Simulation summary

r²SCAN+rVV10 predicts that hexagonal Nb3Se3S [P6_3/m] has a surface energy γ of the lowest-energy face in its most stable termination of 0.52 J m⁻² and a work function Φ for the most stable facet and termination of 4.92 eV.
derived from HSE06, and from the study of doping limits (r²SCAN, against HSE06's band edges) gives Tm2MgS4 [Fd-3m] an energy span from the hole-doping limit to the electron-doping limit of 2.88 eV.
r²SCAN+rVV10 predicts that orthorhombic BaTeF6 [Fdd2] has a hole polaron level above the VBM of 4.34 eV and an E_ST (hole) of 1.804 eV.
DFT-r2SCAN predicts that a neutral O vacancy in M-Ta3LiO8 has a vacancy-induced Δμ_tot of 0.00 μB.
DFT-r2SCAN gives triclinic Hf7RhO16 [P1] (remark: the magnetic order is undecided) a total magnetic moment per atom of 0.0 μ_B/atom.
DFT-r2SCAN predicts that rhombohedral GaBiO3 [R3m] has a mass per unit volume of 8.71 g/cm3, a decomposition energy (negative if stable) of 64 meV per atom and a cohesive energy E_c of 4.33 eV/atom.
DFT-r2SCAN gives tetragonal Pt5CoFe2 [P4/mmm] a bulk modulus K of 235 GPa.
r²SCAN0 gives Pd8Pt7TaF48 [P-1] (remark: the magnetic order is undecided) a total magnetic moment per atom of 0.2 μ_B/atom.
DFT-HSE06 gives orthorhombic CrHoB4 [Pbam] a heat of formation of -0.7 eV/atom.
DFT-r2SCAN gives Ca24Hf3RuO32 [Pm-3m] a cell volume per atom of 14 Å³/atom.
DFT-PBEsol predicts that the (110) surface of LuScRu2 [Fm-3m] has a vacuum work function of 4.1 eV.
r²SCAN+U, scaled to measurement gives olivine-type Ca2SiSe4 (remark: relaxed in a higher quartet, so perhaps too high) an E_em(Mn²⁺) from r²SCAN+U of 1.68 eV.